Within LAK, ordered Ta₀.₅Nb₀.₅PO₅ [P4mm, tetragonal] is found to have an energy relative to the composition-weighted average of TaPO₅ and NbPO₅ in their P4/nmm forms of 1.034 meV per atom.